DFT results

Task: estimate the a mean-field microkinetic model on r2SCAN+rVV10//rev-vdW-DF2 (worse than guessing on published processes) result for thermal ALD of Ru on Ru(0001) using Ru(CO)5 and HCOOH (doses: 10 Pa for 2 s then 100 Pa for 10 s, with 5 s purges) (remark: this model missed its lab check; the model has no sink for the precursor's carbon, so any that stays limits growth; unlimited, CVD-like growth from an endless supply of gas, with solid C favoured).
Answer: net Ru deposition per ALD cycle at 100 °C 2.0 atoms/nm², net Ru deposition per ALD cycle at 200 °C 210 atoms/nm², net Ru deposition per ALD cycle at 300 °C 31000 atoms/nm² and net Ru deposition per ALD cycle at 400 °C 130000 atoms/nm²

Q: What does a mean-field microkinetic model on rev-vdW-DF2 (worse than guessing on published processes) give for thermal ALD of RuSi on Ru/Si-terminated CsCl-type RuSi(110) from Ru(dmbd)(CO)3, then SiH3Cl (doses: 10 Pa for 2 s then 100 Pa for 10 s, with 5 s purges, dmbd: 2,3-dimethylbutadiene) (remark: this model missed its lab check; growth from the precursor alone may be false; the model has no sink for the precursor's carbon, so any that stays limits growth; some by-products' volatility is assumed; saturation is unsure, as dense layers rebuild the surface; no growth of RuSi, with solid SiC favoured; that may be false, as this functional puts deposition too far uphill; not yet steady)?
A: The net Ru deposition per ALD cycle at 300 °C is 0.012 atoms/nm² and the net Si deposition per ALD cycle at 300 °C is 0.018 atoms/nm².